HSE06 run on MgBeGe2AsP3 [P1] (remark: doubtful: it includes the strain energy of another functional's geometry) finished: enthalpy of mixing ΔH_mix from the I-4 end members MgBeGe2P4 and MgBeGe2As4 = 3.033 meV/atom